{"formula": "ordered Sr0.5Ca0.5In2SbAs(210)", "sg": "P21/m, no. 11", "xc": "r²SCAN+rVV10", "surface formation energy [J/m^2]": 0.5}
{"formula": "Bi3TaO7", "sg": "Cmcm, no. 63", "xc": "r²SCANh", "volume per atom [Å3/atom]": 14}